First-principles data

CaRh2Al2 [P4/nmm] | DFT (r2SCAN) | mean Bader atomic volume of calcium 13.4 Å3 | mean Bader atomic volume of rhodium 29.9 Å3 | mean Bader atomic volume of aluminum 8.3 Å3
orthorhombic calcium palladium arsenide CaPd₂As [No. 62] | DFT (r2SCAN) | mean Bader atomic volume of calcium 13.2 Å3 | mean Bader atomic volume of palladium 20.9 Å3 | mean Bader atomic volume of arsenic 19.1 Å3
monoclinic bismuth tin selenide BiSnSe [No. 8] | r2SCAN+rVV10 | mean Bader atomic volume of bismuth 33.6 Å3 | mean Bader atomic volume of tin 26.2 Å3 | mean Bader atomic volume of selenium 30.9 Å3
In5Bi [C2/m] | DFT (r2SCAN) | mean Bader atomic volume of indium 27.1 Å3 | mean Bader atomic volume of bismuth 32.9 Å3
BaPdAu2 [R-3m] | DFT (r2SCAN) | mean Bader atomic volume of barium 27.8 Å3 | mean Bader atomic volume of palladium 23.0 Å3 | mean Bader atomic volume of gold 25.8 Å3
TbB2C2 [P4/mbm] | DFT (r2SCAN) | mean Bader atomic volume of terbium 14.9 Å3 | mean Bader atomic volume of boron 3.6 Å3 | mean Bader atomic volume of carbon 14.6 Å3
Rb7RhO6 [Ibam] | DFT (r2SCAN) | mean Bader atomic volume of rubidium 27.3 Å3 | mean Bader atomic volume of rhodium 18.3 Å3 | mean Bader atomic volume of oxygen 18.8 Å3
triclinic Pt-Cu-Au compound Pt₂Cu₂Au₃ [No. 2] | DFT (r2SCAN) | mean Bader atomic volume of platinum 17.1 Å3 | mean Bader atomic volume of copper 11.1 Å3 | mean Bader atomic volume of gold 17.0 Å3
K2CeCu2Se4 [C2/m] | r2SCAN+rVV10 | mean Bader atomic volume of potassium 21.2 Å3 | mean Bader atomic volume of cerium 19.1 Å3 | mean Bader atomic volume of copper 14.3 Å3 | mean Bader atomic volume of selenium 33.0 Å3
Ta4Fe2N [Fd-3m] | DFT (r2SCAN) | mean Bader atomic volume of tantalum 15.2 Å3 | mean Bader atomic volume of iron 13.8 Å3 | mean Bader atomic volume of nitrogen 10.0 Å3
orthorhombic Ca-Pt-Au compound CaPt₂Au₁₀ [No. 69] | DFT (r2SCAN) | mean Bader atomic volume of calcium 13.9 Å3 | mean Bader atomic volume of platinum 17.8 Å3 | mean Bader atomic volume of gold 19.5 Å3
PtAu3 [R-3m] | DFT (r2SCAN) | mean Bader atomic volume of platinum 16.8 Å3 | mean Bader atomic volume of gold 16.9 Å3
orthorhombic Ca-Zn-Al compound Ca₂Zn₄Al₃ [No. 64] | DFT (r2SCAN) | mean Bader atomic volume of calcium 14.2 Å3 | mean Bader atomic volume of zinc 22.4 Å3 | mean Bader atomic volume of aluminum 17.7 Å3
cubic CaSr₂TeO₆ [No. 225] | DFT (r2SCAN) | mean Bader atomic volume of strontium 17.7 Å3 | mean Bader atomic volume of calcium 10.3 Å3 | mean Bader atomic volume of tellurium 8.0 Å3 | mean Bader atomic volume of oxygen 14.5 Å3
orthorhombic rubidium mercury plutonium sulfide RbHgPuS₃ [No. 63] | r2SCAN+rVV10 | mean Bader atomic volume of rubidium 27.9 Å3 | mean Bader atomic volume of mercury 22.7 Å3 | mean Bader atomic volume of plutonium 20.3 Å3 | mean Bader atomic volume of sulfur 31.1 Å3
trigonal cesium indium oxide Cs₂In₄O₇ [No. 162] | DFT (r2SCAN) | mean Bader atomic volume of cesium 28.1 Å3 | mean Bader atomic volume of indium 13.2 Å3 | mean Bader atomic volume of oxygen 14.7 Å3